Calculated properties

| formula | symmetry | functional | minimum first-shell distance around Se [Å] | maximum distance from Se to its first-shell neighbors [Å] |
|---|---|---|---|---|
| ZrHf3Se8 | C2/m, No. 12 | PBE+D3(BJ) | 2.664 | 2.684 |
| W4S3Se5 | Cm, No. 8 | PBE+D3(BJ) | 2.529 | 2.537 |
| Sb4SeTe5 | C2/m | PBE+D3(BJ) | 3.024 | 3.055 |
| Mo4SeS7 | Cm, No. 8 | PBE+D3(BJ) | 2.520 | 2.522 |
| Cd4S3Se | C2/m, No. 12 | r2SCAN | 2.802 | 2.814 |
| Mo2NbSe4 | C2/m, No. 12 | PBEsol | 2.493 | 2.696 |
| Cr2FeSe4 | C2/m, No. 12 | LDA | 2.324 | 2.529 |
| MnSbSe2I | C2/m | PBE | 2.640 | 2.805 |
| Mo4SSe3Te4 | Pm, No. 6 | r2SCAN+rVV10 | 2.542 | 2.564 |